[the study of adsorption in HSE06+D4 (starting from r²SCAN+rVV10's structures)] BaLaCuTe3 (Pnma, #62), (010) surface plane: energy change on sulfur adsorption using the HSE06 hybrid functional with Grimme's D4 dispersion = -0.61 eV